DFT results

According to r²SCAN+rVV10, LiSr₂Cu₃Se₄ (Pm, #6) has a ρ_calc of 5.43 g cm⁻³, an energy above the convex hull of competing phases of 56 meV per atom and an atomisation energy per atom of 4.05 eV/atom.
At the RPBE level, the +1% strained Ir₃Au/Ru/Rh(111) surface shows a minimum exchange energy with the second layer of 0.11 eV, a ΔE(OH) − ΔE_scaling(OH) of 0.11 eV and a dissolution potential U_diss of 1.23 V.
According to r2SCAN meta-GGA, La₂BiO₄Cl (P4/mmm, #123) has a magnetic moment of 0.00 Bohr magnetons per atom.
At the r²SCAN, initial state alone level, Ba₂CuO₂I (Pmmn, #59) (element: Cu) shows a mean Cu 2p3/2 core-electron binding energy (CEBE) neglecting final-state effects of 931.14 eV and a maximum Cu 2p3/2 BE difference between sites (initial-state estimate) of 0.00 eV.
At the HSE06 hybrid DFT level, KFe(CN)₃ (Fm3̄m, #225) shows a computed minimum direct energy gap of 4.46 eV.
At the DFT (PBE) level, VPS (Immm, #71) shows a cell volume per atom of 14.3 Å3/atom.
According to r2SCAN meta-GGA, BaRh₂Ge₂ (I4/mmm, #139) has a cell volume per atom of 21.4 Å3/atom.
Experiment gives NaTaO3 (perovskite) a band gap of 4.0 eV (approximate value). At the r2SCAN meta-GGA level, NaTaO₃ (R3̄, #148) shows a computed band gap of 5.24 eV.
According to PBE-D4, Zr in STF-type silica with 0 Ge has a binding energy Eb of adsorbed H₂O of 85.9 kJ/mol, a binding energy Eb of adsorbed CH₃CN of 112 kJ/mol, a mass density (ρ) of 1.75 g cm⁻³ and a Df of 4.7 Å.
According to r²SCAN+rVV10, Na2Th4P5 (P-3m1) has a bulk modulus of 78 GPa, a G-modulus of 44 GPa and a Young's modulus of 111 GPa.
At the r2SCAN meta-GGA level, Rh₃Ga₂Ge₅ (I4̄3m, #217) shows a magnetic moment of 0.00 Bohr magnetons per atom.
According to r²SCAN+rVV10, the (11-22) surface of ZrTe (P-6m2) has an E_surf of 1.41 J/m².